- As2Se3 glass, one CO2 molecule: PBE0-D3(BJ) on r²SCAN+rVV10 geometries (remark: not checked against measurements; a learned potential made the glass) energy of solution at the energetically preferred site (w.r.t. the free gas, negative means bound, median of 5 model cells) -0.28 eV
- interstitial O near the interface of monoclinic HfO2(001) on amorphous SiO2, 2.3 Å into the monoclinic HfO2 from interface 2, bonded to 3 Hf at charge 0, bonded to 3 Hf at charge -2: HISS (remark: one site in one model; the defect moves or rebonds away from this site; its depth differs with its charge; the same calculation in HSE06 missed its lab check) CTL (0/-2) relative to the m-HfO2 VBM 2.68 eV
- indium phosphide (InP), Si_{P} defect, charge 0, spin 1/2, about Cs symmetry, nucleus: In with 3 P at 2.55 to 2.59 Å and 1 Si at 2.56 Å, 2.56 Å from the atom with the most spin, mean of 2 alike: r²SCAN on HSE06 geometries (remark: sensitive to the k-mesh; the isotropic part lacks core polarization; in a test radical the isotropic part was over 25% off the all-electron value) isotropic part of the ¹¹⁵In hyperfine interaction -39.0 MHz, axial hyperfine parameter b for indium-115 (with A∥ = a + 2b) 7.77 MHz
- c-indium oxide, V_{In}-Zr_{In}, charge -1, spin 1/2, on the In site with 6 O at a mean 2.18 Å and the In site with 6 O at a mean 2.19 Å, about C1 symmetry, nucleus: In with 6 O at 2.10 to 2.27 Å, 2.22 Å from the atom with the most spin: r²SCAN on HSE06 geometries (remark: this charge is never the stable one) net spin within the atom's Voronoi cell -0.007 electrons
- gas-phase abstraction Ir(acac)(CO)2 + F → Ir(CH3C(O)CHC(CH2)O)(CO)2 + HF, acac: acetylacetonate: ωB97X-D3(BJ) r(C–H) of the reacting bond in the first reactant 1.10 angstrom, Mayer bond order of the first reactant's reacting carbon–hydrogen bond 0.95, Ir Hirshfeld charge (first reactant) 0.09 e, Hirshfeld partial charge on C at the reaction center of the first reactant -0.11 e
- a-InGaO (In:Ga = 1:2), O atom (bonded to 2 In and 2 Ga; 3.74 Å from the defect) at an O vacancy (charge +2; the missing O was bonded to 3 In and 1 Ga; nearest metals In at 2.3 Å, In at 2.3 Å, Ga at 2.5 Å, In at 2.9 Å and Ga at 3.6 Å): LAK on r²SCAN geometries (remark: such values missed their lab check; a learned potential made the glass; includes a lasting rearrangement of the glass) ¹⁷O quadrupolar coupling constant C_Q 3.31 MHz
- Hf(NEtMe)4 adsorbed on bare GaN(10-10), coverage 0.55 per nm², intact: RPBE-D3//r²SCAN+rVV10 (remark: not checked against measurements; partly dissociated, with a bond stretched by over 18%) adsorbate binding energy E_b (more negative = stronger binding) -3.97 eV
- hydroxylated α-cristobalite SiO2(101) (single silanols, 4.9 OH/nm²), reaction O-Sn(tBu)(NMe2)2* + NH3 → O-Sn(tBu)(NH2)(NMe2)* + HNMe2 (co-reactant's ligand exchange; following O-H* + Sn(tBu)(NMe2)3 → O-Sn(tBu)(NMe2)2* + HNMe2; the grafted Sn is bonded to one O of the surface), 1.63 nm² supercell: transition-state theory on HSE06-D3(BJ)//r²SCAN+rVV10 with a ωB97M-V cluster correction (remark: r2SCAN+rVV10 missed its lab check on barriers; a lower path may exist) common logarithm of the reaction rate in s⁻¹ per open site under 1 Torr of reactant gas at 100 °C -3.6, common logarithm of the reaction rate in s⁻¹ per open site under 1 Torr of reactant gas at 200 °C -2.5, common logarithm of the reaction rate in s⁻¹ per open site under 1 Torr of reactant gas at 300 °C -1.7, common logarithm of the reaction rate in s⁻¹ per open site under 1 Torr of reactant gas at 400 °C -1.2, log10(k/s⁻¹) from the adsorbed state at 100 °C -1.3, log10(k/s⁻¹) from the adsorbed state at 200 °C 1.5
- a-InGaO (In:Ga = 2:1), O atom (bonded to 4 In; 2.94 Å from the defect) at an O vacancy holding one H (charge +1; as H on metal; the missing O was bonded to 4 In; nearest metals In at 2.0 Å, In at 2.2 Å, In at 2.3 Å, In at 2.6 Å and In at 3.6 Å): LAK on r²SCAN geometries (remark: such values missed their lab check; a learned potential made the glass) ¹⁷O quadrupolar coupling constant C_Q -1.78 MHz
- monoclinic gallium oxide, V_{Ga}-F_{O}, 4 O around the Ga site (mean 1.84 Å) and 3 Ga around the O site (mean 1.91 Å), M = 3 μ_B for charge +1, 2 μ_B for charge 0, charge +1 in its metastable form: HSE06 hybrid DFT (remark: the host also self-traps holes; such energies were too low in their lab check) vertical photoionization energy for hole emission from charge state +1 1.90 eV
- the reaction Rh(Cp)* → Rh(cyclo[CCHCHCHCH])* + H* on Rh(100): RPBE//rev-vdW-DF2 activation energy from the adsorbed reactant 1.46 eV
- amorphous In-Ga-Zn oxide (In:Ga:Zn = 3:1:1), In atom (neighbours O at 2.02, 2.03, 2.12, 2.15 and 2.44 Å; nearest metal In at 3.17 Å; 4.7 Å from the defect) at an O vacancy holding one H (charge 0; as H on metal; the missing O was bonded to 2 In and 2 Zn; nearest metals Zn at 1.8 Å, In at 2.1 Å, Zn at 2.5 Å, In at 2.5 Å and Zn at 3.7 Å): HSE06 on r²SCAN geometries (remark: not checked against measurements; a learned potential made the glass; it may ionize in a larger cell; this method's Ga and In couplings were 30 to 70% too small in two measured radicals; the isotropic part lacks core polarization; this form is never the stable one in HSE06) isotropic ¹¹⁵In HFCC 106 MHz, ¹¹⁵In A-tensor principal value (smallest by absolute value) 102 MHz, ¹¹⁵In HFCC (intermediate-magnitude principal component) 103 MHz, principal value of A(¹¹⁵In) with the largest magnitude 115 MHz
- GaMe3 adsorbed on Ge(111), with one Cl on each top Ge atom, adsorbed without dissociation, 0.80/nm²: r²SCAN+rVV10 Q_Bader(adsorbate), net 0.01 e, vacuum energy level shift on adsorption 0.02 eV
- beta-Si3N4 [P63/m], O on N's site next to a vacancy of N, on the N site with 3 Si neighbours at a mean 1.73 Å and the N site with 3 Si neighbours at a mean 1.74 Å, net spin 1 μB at charge -1 and 0 μB at charge -2: DD-r²SCAN + one-dimensional multiphonon theory with HSE06 coupling (remark: from an extrapolated curve; depends on where the coupling is taken; such values missed their lab check badly, and real capture can be far faster) direct MPE electron capture cross section at 300 K (initial charge -1) 7.4e-22 cm²
- unsupported (001) nanosheet comprising 6 cationic layers of antipolar Pbca-Hf0.5Zr0.5O2, indices for lattice parameters 10.0, 5.2 and 5.1 Å, cation planes alternately Hf and Zr, ε_biaxial = +1.5%, pristine surfaces: PBEsol on r²SCAN+rVV10 geometries (remark: not checked against measurements; it may have no barrier to the lower form; only metastable) surface energy σ (mean of both faces, relative to the equally strained crystal) 1.68 J/m², ΔE vs. unstrained bulk m-phase (P21/c) 538.1 meV per cation, abs(E_vac(top face) − E_vac(bottom face)) 0.00 eV
- amorphous InGaZnO_x (In/Ga/Zn molar ratio 2/1/2), O atom (bonded to 1 In and 3 Zn; 3.47 Å from the defect) at an O vacancy (charge 0; the missing O was bonded to 1 In, 1 Ga and 1 Zn; nearest metals Ga at 1.7 Å, Zn at 1.8 Å, Zn at 2.6 Å, In at 2.9 Å and Ga at 3.7 Å): HSE06 on r²SCAN geometries (remark: such values missed their lab check; a learned potential made the glass) ¹⁷O quadrupolar coupling constant C_Q -2.32 MHz
- aqueous conversion of [Mn(C6H4O2)2(H2O)]²⁻ (distorted trigonal bipyramidal, sextet, ligand bound by 4 phenolic O) to [Mn(C6H4O2)2(H2O)2]²⁻ (square pyramidal, sextet, ligand bound by 3 phenolic O), balanced by liquid water; ligand, in any protonation state: catecholate: r²SCAN-D4/SMD//B3LYP-D4 with no outer waters (remark: not checked against measurements) standard Gibbs energy difference (products − reactants) at 25 °C 9.9 kJ/mol
- amorphous In-Zn oxide (In:Zn = 2:1), O atom (neighbours In at 2.10 Å (which has 4 O), In at 2.11 Å (5 O), In at 2.17 Å (5 O); 1.89 Å from the defect) at an O vacancy (charge +2; the missing O was bonded to 2 In and 1 Zn; nearest metals In at 2.4 Å, Zn at 2.6 Å, In at 2.8 Å, In at 3.0 Å and In at 3.1 Å): LAK ΔSCF on r²SCAN geometries (remark: not checked against measurements; a learned potential made the glass; without the cell's charged background, about 0.2 eV higher per unit of positive charge) ΔBE(O 1s) relative to the O mean in the defect-free film 0.48 eV
- InGaZnO4 (amorphous, 6.9 surface OH per nm²), Si atom (bonded to 2 H and 2 N, and to O of the surface) of intact adsorbed SiH2(NEt2)2, areal coverage of 0.43 per square nanometer: PBEsol ΔSCF on r²SCAN+rVV10 geometries (remark: not checked against measurements; one small patch, and a learned potential made the glass; the surface is metastable, as it has a lower form; at best metastable, as a reacted form is lower; a bond of the surface opens) silicon 2p3/2 core-level binding-energy shift relative to gas-phase BDEAS Si bonded to 2 H and 2 N -0.86 eV
- a-GaZnO (Ga:Zn = 2:1), Ga atom (with a share of the trapped electrons; neighbours O at 1.89, 1.91 and 1.95 Å; nearest metal Ga at 2.47 Å; 4.14 Å from the defect) at interstitial H (charge -1; as a hydroxyl; nearest metals Ga at 2.5 Å, Ga at 2.7 Å, Ga at 3.1 Å, Ga at 3.3 Å and Ga at 3.3 Å): r2SCAN meta-GGA (remark: such values missed their lab check; a learned potential made the glass; metals trap two of the electrons; includes a lasting rearrangement of the glass) ⁷¹Ga quadrupolar coupling constant C_Q -26.8 MHz, quadrupolar asymmetry 0.20
- MgZnO2 (magnesium zinc oxide) [No. 26], Ga_{Mg} defect, atomically ordered alloy: DD-RSH-CAM (remark: this method missed its lab check) most positive stable charge state 1 e, lowest thermodynamically stable charge state 0.00 e
- Ge in place of one Si atom 5.1 Å below the Si/Ti-terminated Ti5Si3(0001) surface: RPBE on rescaled rev-vdW-DF2 geometries (remark: the same calculation in rev-vdW-DF2 missed its lab check on pure metals; run without spin, though it may be magnetic) reaction energy ΔE for host + Ge(s) → Ge-substituted host + Si(s) 0.24 eV
- hydroxylated anatase TiO2(001) with 4.7 terminal OH/nm², reaction O-H* + Ti(OtBu)4 → O-Ti(OtBu)3* + tBuOH (first ligand exchange), 1.28 nm² surface cell: ωB97M-V//r²SCAN+rVV10 (remark: not checked against measurements) E(separated products) − E(separated reactants) -1.20 eV
- Be-doped Ge (Fd-3m, 6.8×10²⁰ cm⁻³, 1.56 at.% substitutional Be), neutral dopants on a regular lattice, r2SCAN cell of the dopant-free crystal: r2SCAN meta-GGA (remark: not checked against measurements) calculated shift in band-gap energy when only the dopants' lattice strain is included 0.026 eV
- bilayer GaSe-structure In2SSe in AbbA BaaB stacking with Se faces meeting at the interface (S-In-In-Se below, Se-In-In-S above), anion positions in capital letters, lowest atomic plane first: DFT-LDA (remark: not checked against measurements) VB edge position relative to E_vac on the upper side -6.110 eV, E_CBM w.r.t. the vacuum above the top surface -4.916 eV
- reconstructed bare monoclinic ZrO2(001), recoil ejection of O from the surface, outermost surface O, 2-fold coordinated to Zr, kicked straight out along the normal, lateral cell area 1.07 nm², 0 K: r²SCAN+rVV10 on r²SCAN geometries (remark: not checked against measurements) energy required to fully detach neutral O without re-optimisation of any atomic positions 9.42 eV
- the gas-phase dissociative ionization e⁻ + SeCl(NMe2) → SeCl + NMe2⁺ (rearranged) + 2 e⁻: B2GP-PLYP-D3(BJ)//ωB97X-D3(BJ) (remark: not checked against measurements) thermodynamic threshold energy at 0 K 8.09 eV
- substitutional S at the Zr site 4.3 Å below the Si-terminated ZrSi2(021) surface, cell axes ordered c < a < b, S displaced from the lattice site after relaxation: r²SCAN+rVV10 on rescaled rev-vdW-DF2 geometries (remark: the same calculation in rev-vdW-DF2 missed its lab check on pure metals) formation energy of substitutional S on the Zr site relative to H2S(g) − H2(g) and Zr(s) 4.71 eV, ΔE_seg (this site minus the equivalent site at 4.6 Å depth) 0.34 eV
- a-InGaO (In:Ga = 1:5), O atom (bonded to 2 In and 1 Ga at 1.84 to 2.18 Å), quenched structure 4, no defects: r2SCAN meta-GGA (remark: such values missed their lab check; a learned potential made the glass) ¹⁷O quadrupolar coupling constant C_Q 5.71 MHz, quadrupolar asymmetry 0.28
- Al2SbAs [No. 115], H_{i} defect, chemically ordered alloy, growth conditions giving the lowest formation energy, Δμ(H) = -0.71 eV with respect to elemental H: r²SCAN+rVV10 with HSE06 band edges (remark: a lower state may be missing; not checked against measurements) defect formation energy ΔH_D,q (q = +1, E_F = E_V) 1.29 eV, defect formation energy ΔH_D,q (q = -1, E_F = E_V) 2.47 eV, defect formation energy E^f for a mid-gap Fermi level 1.81 eV
- bare tetragonal SrTiO3(001), TiO2-ended, ordered monolayer of C6H6O (R-OH → RO* + H*, R = phenyl, H* on a surface anion), grafting density 3.3 molecules/nm², 1 per simulation cell: rev-vdW-DF2 (remark: this kind of calculation missed its lab check; such tilts were far too large) tilt angle of the tails relative to the surface normal 60 deg
- amorphous In-Ga-Zn oxide (In:Ga:Zn = 1:1:4), Zn atom (bonded to 4 O; 3.76 Å from the defect) at an O vacancy (charge 0; the missing O was bonded to 4 Zn; nearest metals Zn at 1.6 Å, Zn at 1.9 Å, Zn at 1.9 Å, Zn at 3.0 Å and In at 3.6 Å): r2SCAN meta-GGA (remark: such values missed their lab check; a learned potential made the glass) electric quadrupole interaction constant C_Q(⁶⁷Zn) 37.7 MHz, quadrupolar asymmetry 0.60